Simulation summary

1. AlGa$_{2}$InN$_{2}$P$_{2}$ (space group Pm): DFT-r2SCAN energy relative to the composition-weighted average of Ga$_{3}$AlN$_{2}$P$_{2}$ and In$_{3}$AlN$_{2}$P$_{2}$ in their R3m forms -39.51 meV atom⁻¹